Calculations on cubic cesium tungsten bromide (Cs2WBr6) [Fm-3m] with GGA-PBE yield an E_form of -1.21 eV per atom. Measurements on Cs2WBr6 (Fm-3m) find a formation enthalpy of -1132 kJ/mol, or -1.304 eV/atom (single crystal, 298 K). With HSEsol, we obtain for a 2D form of zirconium sulfide (ZrS2) (two layers, parallel, S over a deeper S) a calculated minimum vertical band gap of 2.490 eV. With LDA, we obtain for AlGaP2O8 [C2] (1 + 1 superlattice) a D_calc of 2.900 g/cm^3, an average nearest-neighbour interatomic distance of 1.571 Å, an a of 6.944 Å, a cell length b of 6.928 Å, a unit-cell edge length c of 6.823 Å and a lattice angle β of the conventional cell of 90.57 degrees. Calculations on monoclinic WMoP2Sb2 [Cm] with MACE-MPA-0 (machine-learned potential) yield a bulk elastic modulus of 123 GPa. With r²SCAN, we obtain for a 2D form of WSeTe (two layers, turned 180°, Se over a hollow) (remark: doubtful) an ionization energy of 4.09 eV. Calculations on orthorhombic CsSnClI2 [Pmmm] with AM05 yield a CBM effective mass of 0.80 mₑ. Calculations on HfTiPdZn [P4/mmm] (4 + 4 superlattice) with GGA-PBEsol yield a D_calc of 10.16 g/cm^3, an average nearest-neighbour interatomic distance of 2.750 Å, an a of 3.257 Å, a unit-cell edge length c of 24.55 Å, an avg. distance from Ti to its 14 NNs of 2.894 Å and an avg. distance from Hf to its 14 NNs of 3.008 Å. Calculations on CsSnCl2Br perovskite [P4/mmm] with r²SCAN yield an average volume per atom of 36.3 A^3/atom. With GGA-PBEsol, we obtain for tetragonal KLaHfSnO6 [P4/mmm] (2 + 2 superlattice) a D_calc of 7.031 g/cm^3, an average nearest-neighbour interatomic distance of 2.188 Å, an a of 4.061 Å, a unit-cell edge length c of 16.36 Å, an avg. distance from Sn to its 6 NNs of 2.047 Å and an avg. distance from Hf to its 6 NNs of 2.052 Å. Calculations on orthorhombic gold tin antimonide (AuSn2Sb2) [Aea2] (1 + 1 superlattice) with LDA (remark: doubtful) yield an electronic density of states near the Fermi level (within about 0.4 eV) of 0.487 states/eV per atom. Calculations on Al3PSbAs [Pmm2] (1 + 1 superlattice) with MACE-MPA-0 (machine-learned potential) yield a θD from the mean sound velocity of 358.8 K. With rev-vdW-DF2, we obtain for a sheet of TiSe2 (two layers, parallel, Se over Ti) a work function of 5.52 eV. Calculations on a 2D form of HfSTe (two layers, turned 180°, Te over S) with PBE+D3(BJ) yield an a of 3.749 Å, an average nearest-neighbour interatomic distance of 2.653 Å, a thickness between the outermost atoms of 10.09 Å and a center-to-center interlayer distance of 6.860 Å. Calculations on trigonal Zn2PI [P3m1] with LDA yield an E_form of -0.38 eV per atom. With HSEsol, we obtain for a 2D form of magnesium chloride (MgCl2) (two layers, parallel, Cl over a deeper Cl) an electron affinity (EA) of 2.01 eV. Calculations on Ba2TeSe [P4/mmm] (1 + 1 superlattice) with GGA-PBEsol yield a calculated Eg of 1.51 eV. With PBE+D3(BJ), we obtain for a 2D form of ScSbSeTe2 an E_form of -0.62 eV per atom. With vdW-DF-cx, we obtain for a 2D form of indium gallium telluride (InGaTe2) (two layers, turned 180°, Te over Te) (remark: doubtful) an ionization energy of 5.04 eV. With optB88-vdW, we obtain for a 2D form of molybdenum telluride (MoTe2) (two layers, turned 180°, Te over a hollow) an ionization energy of 5.14 eV. With GGA-PBE, we obtain for Fe2CuPtNi4 [P2/m] (2 + 2 superlattice) an avg. distance from Pt to its 12 NNs of 2.594 Å and an avg. distance from Cu to its 12 NNs of 2.551 Å. With PET-MAD-S 1.6 (machine-learned potential), we obtain for hexagonal Zr-Ti compound ZrTi [P-6m2] (1 + 1 superlattice) an average volume per atom of 20.7 A^3/atom. With HSE06@PBE, we obtain for tetragonal Ba2F2BrCl [P4mm] (1 + 1 superlattice) a calculated Eg of 6.34 eV. With GGA-PBE, we obtain for monoclinic Zn6SSe5 [Cm] a mh* (harmonic average over directions) of 0.242 mₑ. Calculations on a 2D form of cadmium chloride (CdCl2) (two layers, turned 180°, Cl over a deeper Cl) with PBE+D3(BJ) yield an a of 3.838 Å, an average nearest-neighbour interatomic distance of 2.649 Å, a thickness between the outermost atoms of 8.806 Å and a center-to-center interlayer distance of 5.895 Å.